GaZn2Rh (P21/m), +1% biaxial strain in the (001) plane | r2SCAN | maximum first-shell bond length around zinc 2.899 Å | out-of-plane strain normal to (001) -0.710 %
ordered Mg0.2Zn0.8Se0.8Te0.2 (Imm2) | r2SCAN | maximum first-shell bond length around zinc 2.606 Å
GaZn2Pd4Mg (Cmmm), at 16 GPa | r2SCAN | maximum first-shell bond length around zinc 2.961 Å | volume change -8.362 %
Zn2LaAuTe4 (P2/m) | r2SCAN (remark: doubtful: the cell's symmetry or starting geometry may have kept it from a lower structure) | maximum first-shell bond length around zinc 2.996 Å
GaZnPdIr2FeTi2 (I212121), -1.2% uniaxial strain along [100] | PBEsol | maximum first-shell bond length around zinc 3.391 Å | average transverse strain 0.416 %
ordered Hg0.75Zn0.25S0.5Se0.5 (Cmm2), -1% uniaxial strain along [100] | r2SCAN | maximum first-shell bond length around zinc 2.476 Å | average transverse strain 0.338 %
CsMg3ZnPAs2 (Pmm2), -0.5% biaxial strain in the (010) plane | r2SCAN | maximum first-shell bond length around zinc 3.189 Å | out-of-plane strain normal to (010) 0.181 %
ordered Ca4Mg2.5Zn0.5 (Cmmm), at 1 GPa | r2SCAN | maximum first-shell bond length around zinc 3.256 Å | volume change -3.699 %
SnZnCu2SSe3 (P1), -0.5% uniaxial strain along [001] | r2SCAN | maximum first-shell bond length around zinc 2.470 Å | average transverse strain 0.153 %
Al8Au2PdZnY4 (Cm), -1.5% uniaxial strain along [001] | r2SCAN | maximum first-shell bond length around zinc 3.067 Å | average transverse strain 0.370 %
C4H10Cl2N10Zn (C2/c), at 4 GPa | r2SCAN+rVV10 | maximum first-shell bond length around zinc 1.975 Å | volume change -13.51 %
Zn3SeTe2 (C222) | HSE06 | maximum first-shell bond length around zinc 2.687 Å
ZnSnBi2 (Pmmn), +2% uniaxial strain along [001] | r2SCAN | maximum first-shell bond length around zinc 3.366 Å | average transverse strain -0.806 %
LaZn2 (Imma), +1.5% biaxial strain in the (010) plane | PBEsol | maximum first-shell bond length around zinc 2.752 Å | out-of-plane strain normal to (010) -1.358 %
ZnAg3YLa (Cm), +2% biaxial strain in the (100) plane | r2SCAN | maximum first-shell bond length around zinc 2.867 Å | out-of-plane strain normal to (100) -2.292 %
AgZn5 (Cmmm), -2.4% biaxial strain in the (001) plane | r2SCAN | maximum first-shell bond length around zinc 2.791 Å | out-of-plane strain normal to (001) 3.097 %
Zn5Au (P21/m), -0.75% biaxial strain in the (010) plane | r2SCAN | maximum first-shell bond length around zinc 2.996 Å | out-of-plane strain normal to (010) 0.573 %
C5H12Cl2N4OZn (P-1), at 3 GPa | r2SCAN+D3(BJ) | maximum first-shell bond length around zinc 2.258 Å | volume change -13.58 %
ordered PbCd0.5Zn0.5Se2 (Pm), at 0.5 GPa | HSE06 | maximum first-shell bond length around zinc 2.513 Å | volume change -2.120 %
ZnCu2SiS2Se2 (Fmm2), at 4 GPa | HSE06 | maximum first-shell bond length around zinc 2.427 Å | volume change -4.701 %
ZnWO4 (P2/c), at 5 GPa | HSE06 | maximum first-shell bond length around zinc 2.187 Å | volume change -2.932 %
ZnAgSc2 (Pmma), +0.5% biaxial strain in the (001) plane | r2SCAN | maximum first-shell bond length around zinc 3.436 Å | out-of-plane strain normal to (001) -0.341 %
wurtzite-stannite SnZnCu2S4, at 4 GPa | HSE06 | maximum first-shell bond length around zinc 2.325 Å | volume change -4.887 %
Pb2SnZn6Sc6 (C2/m), at 3 GPa | r2SCAN | maximum first-shell bond length around zinc 2.896 Å | volume change -3.521 %